Computed values

Nb₂Re₂Se₅Te₃ [P3m1, No. 156] / HSE06 / net magnetic moment 0.16 μB/atom